Simulation summary

Formula, Space group, System, Theory, N p-projected share of the lowest unoccupied states of the isolated monolayer [%]
BC2N, Pm, orbitals: B C N, r2SCAN+rVV10, 27